| Crystal | System | Functional | Remark | Energy relative to rock salt [meV per formula unit] |
|---|---|---|---|---|
| wurtzite CaO with 8 Zn for Ca in 16 formula units | one quasi-random cell, stress-free | GGA-PBEsol | not checked against measurements; the wurtzite cell's phonons weren't tested | 15.1 |